Hf₂SnO₆ [P3̄m1, No. 164] by DFT (r2SCAN) => electron effective mass m* 0.63 m0
HfGeSi₂O₈ [Pmmm, No. 47], uniaxial [100] strain of +3.6%, laterally clamped by DFT (PBE) => electron effective mass m* 0.33 m0
CdHg₂Se₃ [Cm, No. 8] by PET-OMAD-S (machine-learned potential) => K_0 50 GPa
SrCaHf₂O₆ [P4/mmm, No. 123] by DFT (r2SCAN) (remark: doubtful: it includes the strain energy of another functional's geometry) => formation enthalpy -3.7 eV/atom
LaNi₃B₂ [P6/mmm, No. 191] by MACE-MPA-0 (machine-learned potential) => K_0 179 GPa
NiTi₂S₂Se₂ [Cm, No. 8], -2% uniaxial strain parallel to [100] by DFT (PBEsol) => cell parameter a 12.56 Å, lattice constant b 3.434 Å, unit-cell edge length c 5.918 Å, ρ_calc 5.487 g/cm^3, mean distance to the closest neighbouring atom 2.381 Å, d_min(S–first shell) 2.285 Å
RuGe₂ [Fm3̄m, No. 225] by PET-OMat-S (machine-learned potential) => K_0 123 GPa
Pt2Co3AgAl6 [P-3m1] by DFT (PBE) => near-Fermi-level density of states (DOS, window half-width ≈ 0.4 eV) 0.503 states/eV per atom, spin polarisation near the Fermi level -3.94 %, largest atomic spin magnetic moment 1.000 μB
MnFe₂Co [P3m1, No. 156] by DFT (PBE) => cell parameter a 2.470 Å, unit-cell edge length c 7.908 Å, ρ_calc 8.965 g/cm^3, mean distance to the closest neighbouring atom 2.417 Å
Cd₃Be₃SSe₅ [P3m1, No. 156], (0001)-plane biaxial strain: -4.5% by HSE06@PBE => calculated minimum direct energy gap 1.148 eV
Ir₃NiO₆ [Cmmm, No. 65] by PBE+U => magnetic moment per atom 0.2 μB per atom
brownmillerite-type Sr₂In₂O₅, +0.8% uniaxial strain parallel to [100] by DFT (r2SCAN) => calculated band gap 1.4 eV
Ga₃As₂Sb [C222₁, No. 20] by DFT (PBEsol) => formation enthalpy -0.2 eV/atom
BiSbTe₃, free-standing 2D crystal by DFT (PBE) => cell parameter a 4.358 Å, mean distance to the closest neighbouring atom 3.076 Å, geometric thickness (center to center of the outermost atoms) 7.490 Å
Li2Cr3NbO8 [R-3m] by DFT (PBE) (remark: not the ground state) => electron effective mass m* 0.93 m0
Sr₂MgWS₆ [I4/m, No. 87] by DFT (PBEsol) => ρ_calc 4.472 g/cm^3, mean distance to the closest neighbouring atom 2.503 Å, cell parameter a 6.528 Å, unit-cell edge length c 10.04 Å, mean S-site bond distance (CN = 2) 2.441 Å